DFT results

r²SCAN run on substitutional P on the Ni site at the NiAl(110)/Ru(0001) coincidence interface, most stable site, 1 solute atom per 0.93 nm² of interface area, commensurate at 8:15 surface cells, rotation 30°, ε(Ru) = -0.2% and -2.2% (remark: an idealized interface, with no sites tried inside the Ru) finished: distance from the P solute to the nearest Ni atom = 2.23 angstrom, distance from the P solute to the nearest Ru atom = 2.25 angstrom, distance from the P solute to the nearest Al atom = 2.55 angstrom, atoms-in-molecules (AIM) charge of the P solute atom = -1.00 e, volume of the Voronoi polyhedron around the P solute = 12.5 Å³
r²SCAN run on P substitution for Al at the coincidence-lattice interface between NiAl(110) and O-terminated α-quartz SiO2(0001), optimal segregation site, A = 1.74 nm² per solute, coincidence lattice of 15:8 surface meshes, azimuthal rotation 30°, SiO2 strained by 2.9% and 0.8% (remark: an idealized interface, with no sites tried inside the SiO2; the partner has distorted) finished: distance from the P solute to the nearest Ni atom = 2.24 angstrom, distance from the P solute to the nearest Al atom = 2.70 angstrom, atoms-in-molecules (AIM) charge of the P solute atom = -0.75 e, volume of the Voronoi polyhedron around the P solute = 12.6 Å³